DFT results

Ca3Au9Al2 in Immm
functional: DFT (r2SCAN)
mean Bader basin volume (Ca): 13.4 Å³
mean Bader basin volume (Au): 25.4 Å³
mean Bader basin volume (Al): 8.7 Å³

tetragonal LaRu2Zn2C in No. 123
functional: DFT (r2SCAN)
mean Bader basin volume (La): 21.0 Å³
mean Bader basin volume (Ru): 16.7 Å³
mean Bader basin volume (Zn): 15.3 Å³
mean Bader basin volume (C): 9.9 Å³

monoclinic BaZn2F6 in No. 12
functional: DFT (r2SCAN)
mean Bader basin volume (Ba): 25.5 Å³
mean Bader basin volume (Zn): 8.9 Å³
mean Bader basin volume (F): 15.8 Å³

NbMnRu2 in P4/mmm
functional: DFT (r2SCAN)
mean Bader basin volume (Nb): 12.5 Å³
mean Bader basin volume (Mn): 11.0 Å³
mean Bader basin volume (Ru): 18.0 Å³

monoclinic Pt(NH3)2(OH)Cl·H2O in No. 14
functional: r2SCAN+rVV10
mean Bader basin volume (N): 14.0 Å³
mean Bader basin volume (H): 2.8 Å³
mean Bader basin volume (Pt): 20.9 Å³
mean Bader basin volume (O): 17.3 Å³
mean Bader basin volume (Cl): 31.1 Å³

orthorhombic MgHf5Ru6 in No. 71
functional: DFT (r2SCAN)
mean Bader basin volume (Mg): 5.2 Å³
mean Bader basin volume (Hf): 12.8 Å³
mean Bader basin volume (Ru): 21.4 Å³

monoclinic Ba2SnBiP in No. 11
functional: r2SCAN+rVV10
mean Bader basin volume (Ba): 31.3 Å³
mean Bader basin volume (Sn): 33.5 Å³
mean Bader basin volume (Bi): 56.4 Å³
mean Bader basin volume (P): 38.1 Å³

C15b CaMgNi4
functional: DFT (r2SCAN)
mean Bader basin volume (Ca): 11.9 Å³
mean Bader basin volume (Mg): 6.2 Å³
mean Bader basin volume (Ni): 16.4 Å³

monoclinic RbTlOsCl6 in No. 5
functional: r2SCAN+rVV10
mean Bader basin volume (Rb): 28.1 Å³
mean Bader basin volume (Tl): 32.9 Å³
mean Bader basin volume (Os): 13.8 Å³
mean Bader basin volume (Cl): 30.5 Å³

rhombohedral Ce2Ir5B2 in No. 166
functional: DFT (r2SCAN)
mean Bader basin volume (Ce): 17.7 Å³
mean Bader basin volume (Ir): 17.7 Å³
mean Bader basin volume (B): 6.5 Å³

monoclinic Ca2Ag3Zn2 in No. 12
functional: DFT (r2SCAN)
mean Bader basin volume (Ca): 14.8 Å³
mean Bader basin volume (Ag): 25.4 Å³
mean Bader basin volume (Zn): 20.5 Å³

orthorhombic Ba2Sn3Sb6 in No. 62
functional: r2SCAN+rVV10
mean Bader basin volume (Ba): 29.0 Å³
mean Bader basin volume (Sn): 30.1 Å³
mean Bader basin volume (Sb): 37.0 Å³

Rb2PuSnTe4 in P2/m
functional: r2SCAN+rVV10
mean Bader basin volume (Rb): 30.3 Å³
mean Bader basin volume (Pu): 23.2 Å³
mean Bader basin volume (Sn): 24.6 Å³
mean Bader basin volume (Te): 48.4 Å³

monoclinic Zr2(PO4)2(SeO4) in No. 9
functional: DFT (r2SCAN)
mean Bader basin volume (Zr): 10.1 Å³
mean Bader basin volume (P): 2.8 Å³
mean Bader basin volume (Se): 8.1 Å³
mean Bader basin volume (O): 17.3 Å³

hexagonal Ba3YB9O18 in No. 176
functional: DFT (r2SCAN)
mean Bader basin volume (Ba): 24.8 Å³
mean Bader basin volume (Y): 12.4 Å³
mean Bader basin volume (B): 1.5 Å³
mean Bader basin volume (O): 15.5 Å³

tetragonal Li5HgCd4 in No. 123
functional: DFT (r2SCAN)
mean Bader basin volume (Li): 3.6 Å³
mean Bader basin volume (Hg): 32.5 Å³
mean Bader basin volume (Cd): 31.9 Å³

tetragonal Hf4RhZn3 in No. 123
functional: DFT (r2SCAN)
mean Bader basin volume (Hf): 15.7 Å³
mean Bader basin volume (Rh): 21.9 Å³
mean Bader basin volume (Zn): 18.6 Å³

rhombohedral MgOsF6 in No. 148
functional: DFT (r2SCAN)
mean Bader basin volume (Mg): 4.5 Å³
mean Bader basin volume (Os): 11.8 Å³
mean Bader basin volume (F): 14.3 Å³

orthorhombic USCl9 in No. 19
functional: r2SCAN+rVV10
mean Bader basin volume (U): 17.2 Å³
mean Bader basin volume (S): 13.8 Å³
mean Bader basin volume (Cl): 30.7 Å³

monoclinic C6H4Cl2CuN2 in No. 14
functional: r2SCAN+rVV10
mean Bader basin volume (Cu): 10.7 Å³
mean Bader basin volume (C): 10.5 Å³
mean Bader basin volume (N): 17.8 Å³
mean Bader basin volume (H): 5.6 Å³
mean Bader basin volume (Cl): 27.5 Å³

orthorhombic Y5ScAu6 in No. 71
functional: DFT (r2SCAN)
mean Bader basin volume (Y): 15.5 Å³
mean Bader basin volume (Sc): 11.5 Å³
mean Bader basin volume (Au): 30.0 Å³

tetragonal Sc2CoIr in No. 123
functional: DFT (r2SCAN)
mean Bader basin volume (Sc): 10.1 Å³
mean Bader basin volume (Co): 19.7 Å³
mean Bader basin volume (Ir): 24.4 Å³

tetragonal CaTi2Ir3 in No. 123
functional: DFT (r2SCAN)
mean Bader basin volume (Ca): 12.7 Å³
mean Bader basin volume (Ti): 8.6 Å³
mean Bader basin volume (Ir): 23.2 Å³

cubic Mg2RhIr in No. 225
functional: DFT (r2SCAN)
mean Bader basin volume (Mg): 4.9 Å³
mean Bader basin volume (Rh): 22.3 Å³
mean Bader basin volume (Ir): 26.9 Å³

Y2Rh3Ir in R-3m
functional: DFT (r2SCAN)
mean Bader basin volume (Y): 14.4 Å³
mean Bader basin volume (Rh): 18.6 Å³
mean Bader basin volume (Ir): 21.2 Å³

monoclinic Cr3Te4 in No. 12
functional: r2SCAN+rVV10
mean Bader basin volume (Cr): 12.6 Å³
mean Bader basin volume (Te): 33.6 Å³

hexagonal Sr3AgAl3Ge2 in No. 189
functional: DFT (r2SCAN)
mean Bader basin volume (Sr): 18.9 Å³
mean Bader basin volume (Ag): 29.1 Å³
mean Bader basin volume (Al): 20.3 Å³
mean Bader basin volume (Ge): 33.7 Å³

triclinic Cu9Ti2O6(B2O5)2(BO3)2 in No. 2
functional: r2SCAN+U
mean Bader basin volume (Cu): 11.1 Å³
mean Bader basin volume (Ti): 6.9 Å³
mean Bader basin volume (B): 1.6 Å³
mean Bader basin volume (O): 13.8 Å³

tetragonal CaMgBi2 in No. 129
functional: r2SCAN+rVV10
mean Bader basin volume (Ca): 16.0 Å³
mean Bader basin volume (Mg): 7.9 Å³
mean Bader basin volume (Bi): 46.9 Å³

tetragonal FeCo2 in No. 139
functional: DFT (r2SCAN)
mean Bader basin volume (Fe): 10.8 Å³
mean Bader basin volume (Co): 11.5 Å³

Ag2O3 in Fdd2
functional: DFT (r2SCAN)
mean Bader basin volume (Ag): 13.9 Å³
mean Bader basin volume (O): 11.6 Å³

Ca6P2NBr3 in C2/m
functional: r2SCAN+rVV10
mean Bader basin volume (Ca): 14.1 Å³
mean Bader basin volume (P): 37.2 Å³
mean Bader basin volume (N): 23.2 Å³
mean Bader basin volume (Br): 37.2 Å³